Crystal	Symmetry	Functional	Result
BiCrO3	C2/c	r²SCAN+U	6s-projected electron count per Bi site in the occupied bands 1.8; occupied Bi 6s band center relative to the valence band maximum -8.84 eV; 6p-projected electron count per Bi site in the occupied bands 1.3; occupied Bi 6p band center relative to the valence band maximum -4.26 eV; 3d-projected electron count per Cr site in the occupied bands 4.1; occupied Cr 3d band center relative to the valence band maximum -2.45 eV
Ga4PtY	No. 63	r2SCAN	4d-projected electron count per Y site in the occupied bands 2.2; occupied Y 4d band center relative to the Fermi level -2.95 eV; 5d-projected electron count per Pt site in the occupied bands 8.9; occupied Pt 5d band center relative to the Fermi level -4.39 eV; 4s-projected electron count per Ga site in the occupied bands 1.1; occupied Ga 4s band center relative to the Fermi level -6.72 eV
Ba3O9Pa2Sr	No. 5	r2SCAN	5p-projected electron count per Ba site in the occupied bands 5.9; occupied Ba 5p band center relative to the valence band maximum -11.04 eV; 6d-projected electron count per Pa site in the occupied bands 1.7; occupied Pa 6d band center relative to the valence band maximum -2.66 eV; 5f-projected electron count per Pa site in the occupied bands 1.5; occupied Pa 5f band center relative to the valence band maximum -1.45 eV
Zn4GaSn	F-43m	r2SCAN	3d-projected electron count per Zn site in the occupied bands 10; occupied Zn 3d band center relative to the Fermi level -8.01 eV; 4s-projected electron count per Ga site in the occupied bands 1.7; occupied Ga 4s band center relative to the Fermi level -5.36 eV; 4p-projected electron count per Ga site in the occupied bands 2.5; occupied Ga 4p band center relative to the Fermi level -3.94 eV
Ti2Pd3Au4	C2/m	r2SCAN	3d-projected electron count per Ti site in the occupied bands 2.8; occupied Ti 3d band center relative to the Fermi level -2.30 eV; 4d-projected electron count per Pd site in the occupied bands 9.3; occupied Pd 4d band center relative to the Fermi level -3.06 eV; 5d-projected electron count per Au site in the occupied bands 9.6; occupied Au 5d band center relative to the Fermi level -4.97 eV
In7Pd2Sc	No. 139	r2SCAN	5p-projected electron count per In site in the occupied bands 2.0; occupied In 5p band center relative to the Fermi level -3.38 eV
Co2CrFe3O24P6	No. 146	r²SCAN+U	3d-projected electron count per Co site in the occupied bands 7.1; occupied Co 3d band center relative to the valence band maximum -2.63 eV; 3d-projected electron count per Fe site in the occupied bands 5.6; occupied Fe 3d band center relative to the valence band maximum -5.68 eV; 3d-projected electron count per Cr site in the occupied bands 3.9; occupied Cr 3d band center relative to the valence band maximum -3.67 eV
CrPd12Sb3	P4/mmm	r2SCAN	3d-projected electron count per Cr site in the occupied bands 4.8; occupied Cr 3d band center relative to the Fermi level -1.47 eV; 4d-projected electron count per Pd site in the occupied bands 9.4; occupied Pd 4d band center relative to the Fermi level -2.97 eV; 5s-projected electron count per Sb site in the occupied bands 1.6; occupied Sb 5s band center relative to the Fermi level -10.04 eV
CCrSi2TcY2	No. 8	r2SCAN	4d-projected electron count per Y site in the occupied bands 2.1; 3d-projected electron count per Cr site in the occupied bands 5.1; occupied Cr 3d band center relative to the Fermi level -2.09 eV; 4d-projected electron count per Tc site in the occupied bands 6.2; occupied Tc 4d band center relative to the Fermi level -2.73 eV; 3p-projected electron count per Si site in the occupied bands 3.0
Cr3RuZr2	No. 63	r2SCAN	4d-projected electron count per Zr site in the occupied bands 3.0; occupied Zr 4d band center relative to the Fermi level -1.97 eV; 3d-projected electron count per Cr site in the occupied bands 5.0; occupied Cr 3d band center relative to the Fermi level -1.97 eV; 4d-projected electron count per Ru site in the occupied bands 7.4; occupied Ru 4d band center relative to the Fermi level -2.59 eV
FrSe4Y	No. 125	r²SCAN+rVV10	4d-projected electron count per Y site in the occupied bands 1.8; 4p-projected electron count per Se site in the occupied bands 4.5; occupied Se 4p band center relative to the valence band maximum -3.19 eV
Mg2Pd3Si	R-3m	r2SCAN	4d-projected electron count per Pd site in the occupied bands 9.4; occupied Pd 4d band center relative to the Fermi level -3.57 eV; 3p-projected electron count per Si site in the occupied bands 3.1; occupied Si 3p band center relative to the Fermi level -3.98 eV
Ag2Nb4O19Se4	No. 2	r2SCAN	4d-projected electron count per Ag site in the occupied bands 9.9; occupied Ag 4d band center relative to the valence band maximum -1.19 eV; 4d-projected electron count per Nb site in the occupied bands 2.5; occupied Nb 4d band center relative to the valence band maximum -4.56 eV; 4p-projected electron count per Se site in the occupied bands 2.1; occupied Se 4p band center relative to the valence band maximum -5.73 eV
Y5ScIn4	P4/mmm	r2SCAN	4d-projected electron count per Y site in the occupied bands 2.1; occupied Y 4d band center relative to the Fermi level -1.68 eV; 3d-projected electron count per Sc site in the occupied bands 1.7; occupied Sc 3d band center relative to the Fermi level -0.75 eV; 5s-projected electron count per In site in the occupied bands 1.2; occupied In 5s band center relative to the Fermi level -5.83 eV
Al2BaSi2	No. 139	r2SCAN	5p-projected electron count per Ba site in the occupied bands 5.9; occupied Ba 5p band center relative to the Fermi level -13.78 eV; 3p-projected electron count per Al site in the occupied bands 2.3; occupied Al 3p band center relative to the Fermi level -3.83 eV; 3p-projected electron count per Si site in the occupied bands 3.0; occupied Si 3p band center relative to the Fermi level -3.07 eV
B6CdH12N4O10	No. 43	r²SCAN+rVV10	2p-projected electron count per N site in the occupied bands 4.3; occupied N 2p band center relative to the valence band maximum -5.32 eV; 1s-projected electron count per H site in the occupied bands 0.5; occupied H 1s band center relative to the valence band maximum -6.40 eV
N4Sb3Th4	No. 38	r2SCAN	5p-projected electron count per Sb site in the occupied bands 3.5; occupied Sb 5p band center relative to the Fermi level -2.19 eV; 2p-projected electron count per N site in the occupied bands 3.8; occupied N 2p band center relative to the Fermi level -2.66 eV
Li2TaNbSe4	P-6m2	r2SCAN	5d-projected electron count per Ta site in the occupied bands 4.1; occupied Ta 5d band center relative to the valence band maximum -3.24 eV; 4d-projected electron count per Nb site in the occupied bands 4.2; occupied Nb 4d band center relative to the valence band maximum -3.23 eV; 4p-projected electron count per Se site in the occupied bands 4.6; occupied Se 4p band center relative to the valence band maximum -4.42 eV
C21H12Cl2N2O3	P-1	r²SCAN+rVV10	2p-projected electron count per N site in the occupied bands 3.1; occupied N 2p band center relative to the valence band maximum -4.85 eV; 3p-projected electron count per Cl site in the occupied bands 5.1; occupied Cl 3p band center relative to the valence band maximum -3.20 eV
GeSi3Ti4	No. 11	r2SCAN	3d-projected electron count per Ti site in the occupied bands 3.1; occupied Ti 3d band center relative to the Fermi level -1.99 eV; 4s-projected electron count per Ge site in the occupied bands 1.3; occupied Ge 4s band center relative to the Fermi level -9.73 eV; 4p-projected electron count per Ge site in the occupied bands 3.0; occupied Ge 4p band center relative to the Fermi level -4.01 eV
ReSiTa	No. 189	r2SCAN	5d-projected electron count per Ta site in the occupied bands 4.1; occupied Ta 5d band center relative to the Fermi level -3.79 eV; 5d-projected electron count per Re site in the occupied bands 6.2; occupied Re 5d band center relative to the Fermi level -3.70 eV; 3p-projected electron count per Si site in the occupied bands 2.9; occupied Si 3p band center relative to the Fermi level -5.23 eV
Y5CuBi3	P-62m	r²SCAN+rVV10	4d-projected electron count per Y site in the occupied bands 2.2; occupied Y 4d band center relative to the Fermi level -2.04 eV; 3d-projected electron count per Cu site in the occupied bands 9.7; occupied Cu 3d band center relative to the Fermi level -3.37 eV; 6s-projected electron count per Bi site in the occupied bands 1.6; occupied Bi 6s band center relative to the Fermi level -11.48 eV
Y3MnGa3Ge2	P-62m	r2SCAN	4p-projected electron count per Ga site in the occupied bands 2.2; occupied Ga 4p band center relative to the Fermi level -3.39 eV; 4s-projected electron count per Ge site in the occupied bands 1.3; occupied Ge 4s band center relative to the Fermi level -8.99 eV; 4p-projected electron count per Ge site in the occupied bands 3.0; occupied Ge 4p band center relative to the Fermi level -2.95 eV
SrInGe	Pnma	r2SCAN	4p-projected electron count per Ge site in the occupied bands 3.3; occupied Ge 4p band center relative to the Fermi level -2.56 eV